Q: What does PBE give for V₂O(PO₄) (I4₁/amd)?
A: The ρ_calc is 3.89 g/cm^3, the energy above the convex hull of competing phases is 33 meV atom⁻¹, the E_coh is 5.89 eV per atom and the DOS(EF) is 0.71 per eV per atom.

Q: What does r2SCAN+rVV10 give for Ag4Fe2Cr2O11 (P321)?
A: The magnetic moment is 0.00 μ_B/atom.

Q: What does r2SCAN+U give for K₂MnCrO₄ (I-4)?
A: The atomic volume is 15.8 Å^3/atom.

Task: estimate the HSE06 result for scheelite-type SrZnF₄.
Answer: computed electronic band gap 7.69 eV

Q: What does vdW-DF-cx give for SnBr₂ (Fm-3m)?
A: The atomic volume is 31.2 Å^3/atom.

Task: estimate the r2SCAN+D4 result for (SCl₂)(POCl₃) (P2₁/m).
Answer: atomic volume 26.6 Å^3/atom

Q: What does PBE give for PrPt₃Be (P4mm)?
A: The bulk modulus B0 is 145 GPa.

Task: estimate the r²SCAN result for Mn₃Zn₂ (I4/mmm).
Answer: maximum magnetic moment on an individual atom 3.87 Bohr magnetons, saturation magnetization 0.00 T, absolute spin polarisation at the Fermi level 0.0 % and E(lowest non-FM order) − E(FM) -78 meV per magnetic atom

Task: estimate the r²SCAN result for Pd₂CuGa (Fm-3m).
Answer: atomic volume 13.7 Å^3/atom

Q: What does r²SCAN give for Li₄Pt₃O₈ (C2/m)?
A: The ρ_calc is 7.98 g/cm^3, the energy above the convex hull of competing phases is 58 meV atom⁻¹ and the E_coh is 4.34 eV per atom.

Task: estimate the r²SCAN result for Ba₂AgIrO₆ (I4/m).
Answer: maximum magnetic moment on an individual atom 1.03 Bohr magnetons and saturation magnetization 0.00 T

Task: estimate the r2SCAN+rVV10 result for BiScO2Cl2 (P4mm).
Answer: formation energy per atom -2.33 eV per atom